Computed values

| formula | space group | theory | result |
|---|---|---|---|
| EuAgSeF | P4/nmm | DFT-r2SCAN | net magnetic moment 1.75 μB/atom |
| intermetallic TmMg₅In₃ | Amm2 | DFT-r2SCAN | volume 23.4 Å³/atom |